Simulation summary

| Crystal | Symmetry | Case | Theory | Workfunction [eV] |
|---|---|---|---|---|
| NbVSb$_4$(010) slab | Cm | film thickness 5.4 Å | vdW-DF2 | 4.34 |
| TaMo3 | P4/nmm | (101) surface, 9.2 Å film | r2SCAN meta-GGA | 3.80 |
| SrPdAuAs2 | - | (100) film, about 9 Å thick (on the ordered crystal's own axes) | SCAN+rVV10 | 4.12 |
| ScNi$_4$As$_2$(001) slab | P4$_2$/mnm | film thickness 9.3 Å | HSE06 hybrid DFT | 4.62 |
| discandium carbide (Sc$_2$C) | P$\bar{3}$m1 | (10$\bar{1}$0) surface, film thickness 11.4 Å | MS-PBEl | 2.72 |
| CdSnZn$_2$Te$_4$(100) slab | C2/m | film thickness 20.5 Å | r2SCAN meta-GGA | 4.54 |
| Hf$_6$PdGa$_2$(10$\bar{1}$0) slab | P$\bar{6}$2m | film thickness 6.7 Å | r2SCAN+SOC | 4.12 |
| ZrInSeS(11$\bar{2}$0) slab | R3m | film thickness 7.2 Å | GGA-PBEsol | 4.22 |